Calculated properties

pristine GaAs(110) after adsorption of 6.7 HCl/nm², reaction HCl(g) → HCl(surface, split or whole), cell area 1.35 nm² | r2SCAN+rVV10 (remark: this method missed its lab check on metals; a rebuilt layer, which a real surface needn't reach) | mean ΔE<sub>rxn</sub> from zero up to this coverage: -1.09 eV | avg. reaction energy, initial coverage 4.4 nm⁻², final coverage as stated: -0.26 eV
non-crystalline Ga<sub>2</sub>O<sub>3</sub>, Ga atom (bonded to 4 O; to 5 O without the defect; 2.47 Å from the defect) at an O vacancy (charge +2; the missing O was bonded to 4 Ga; nearest metals Ga at 2.1 Å, Ga at 2.2 Å, Ga at 2.3 Å, Ga at 2.5 Å and Ga at 3.4 Å) | r²SCAN (remark: such values missed their lab check; a learned potential made the glass) | ⁷¹Ga quadrupole coupling C_Q (eQV_zz/h): -22.3 MHz | quadrupole asymmetry parameter η: 0.07
amorphous In-Ga-Zn-O (In:Ga:Zn = 1:1:2), O atom (bonded to 1 In and 2 Zn; 2.63 Å from the defect) at an O vacancy (charge +2; the missing O was bonded to 1 Ga and 3 Zn; nearest metals Zn at 2.1 Å, Zn at 2.3 Å, Ga at 2.9 Å, Zn at 2.9 Å and Zn at 3.4 Å) | LAK on r2SCAN geometries (remark: such values missed their lab check; a learned potential made the glass) | C_Q(¹⁷O): 3.26 MHz
gaseous SiH3(NCO), name: (isocyanato)silane | binary-encounter-Bethe (BEB) theory on G0W0 levels//ωB97X-D3(BJ) (remark: not checked against measurements) | total EI cross section (100 eV): 8.50 Å² | total EI cross section (200 eV): 6.88 Å² | total EI cross section (500 eV): 4.10 Å² | total EI cross section (1000 eV): 2.50 Å²
Hacac* → acac* + H* on the Al/Ru-terminated RuAl(110) surface, Hacac: acetylacetone (enol), acac: acetylacetonate | RPBE//rev-vdW-DF2 (remark: not checked against measurements) | reaction energy for separately adsorbed reactants and products: -0.75 eV
layered hexagonal (held flat) AlN with Zn on 16.7% of the cation sites and Zr on 16.7% of the cation sites, clamped to the wurtzite phase's (0001) plane at -1% biaxial strain, one quasi-random Al32Zn8Zr8N48 cell | r2SCAN+rVV10 | ECN(Al): 3.3 | average first-shell bond length of Al: 1.819 Å | ECN(Zn): 3.2 | average first-shell bond length of Zn: 1.915 Å | ECN(Zr): 4.0 | average first-shell bond length of Zr: 2.028 Å
acid hydrolysis of the Si–O bond in the SiO<sub>2</sub> cluster model Si(OH)<sub>3</sub>-OSi(OH)<sub>3</sub> by aqueous H<sub>3</sub>O⁺, with 6 extra explicit water molecules and 1 M etchant, via an associative route | ωB97M-V/SMD//B3LYP-D4 (remark: this method missed its lab check; in ωB97M-V/SMD it lies below a neighboring minimum, so is no barrier from that side; probably too high, as the hydronium must stay beside the bond) | Gibbs free energy of the first transition state (Si-O bond formation) relative to the separated reactants at 25 °C: 55.1 kJ/mol
gas-phase abstraction Pt(MeCp)(CH3)3 + CF3 → Pt(cyclo[C(CH2)CHCHCHCH])(CH3)3 + CHF3 | transition-state theory with Eckart tunneling on r2SCAN-D4//ωB97X-D3(BJ) (remark: not checked against measurements) | log₁₀ of the rate coefficient in cm³ molecule⁻¹ s⁻¹ at 100 °C in the high-pressure limit: -15.3 | log₁₀ of the rate coefficient in cm³ molecule⁻¹ s⁻¹ at 200 °C in the high-pressure limit: -15.1 | log₁₀ of the rate coefficient in cm³ molecule⁻¹ s⁻¹ at 300 °C in the high-pressure limit: -15.0 | log₁₀ of the rate coefficient in cm³ molecule⁻¹ s⁻¹ at 400 °C in the high-pressure limit: -14.9
amorphous In-Zn oxide (In:Zn = 1:3), In atom (with a share of the trapped electrons; neighbours O at 2.09, 2.14, 2.15 and 2.23 Å; nearest metal Zn at 2.81 Å; 1.99 Å from the defect) at an O vacancy with one H 2.1 Å away (charge -1; as H on metal; the missing O was bonded to 2 In and 2 Zn; the metals nearest to the vacant site are Zn at 1.7 Å, In at 2.0 Å, Zn at 2.3 Å, In at 2.6 Å and Zn at 2.6 Å) | r2SCAN ΔSCF (remark: not checked against measurements; a learned potential made the glass; it may ionize in a larger cell; metals trap two of the electrons, and in HSE06 such forms are almost never as stable as charge +1; without the cell's charged background, about 0.2 eV higher per unit of positive charge) | ΔE<sub>B</sub>(In 3d) with respect to the pristine-film In average: -0.45 eV
perovskite-type BaTiO<sub>3</sub>/CaTiO<sub>3</sub> superlattice with (001) interfaces, 1/1 cation-layer stacking, stress-free | LDA (remark: not checked against measurements) | relative energy ΔE referenced to 0.5 perovskite BaTiO<sub>3</sub> and 0.5 perovskite CaTiO<sub>3</sub>: 183.1 meV per formula unit
one NH<sub>3</sub> molecule on freestanding h-BN monolayer with a 13-atom hole formed by removing the three rings about one B, its 9 dangling-bond rim atoms each capped by one H | r2SCAN+rVV10 (remark: r2SCAN+rVV10 missed its lab check on the few such cases measured) | physisorption binding energy E<sub>b</sub> (negative for a bound state): -0.320 eV | ΔE‡ for passage through the sheet from the physisorption well: 0.037 eV
a-Ga-Zn-O (cation ratio Ga:Zn = 1:5), Zn atom (bonded to 4 O at 1.96 to 2.03 Å), defect-free, melt-quenched sample 5 | HSE06 on r2SCAN geometries (remark: such values missed their lab check; a learned potential made the glass) | ⁶⁷Zn quadrupole coupling constant (C_Q): 16.9 MHz